First-principles data

Formula; Symmetry; Functional; Result
indium titanium fluoride (InTiF4); P-43m; hybrid DFT (HSE06); net magnetization 0.17 Bohr magnetons per atom
LiRhPdBi; F-43m; PET-OMAD-S (machine-learned potential); cell volume per atom 16.0 Å^3/atom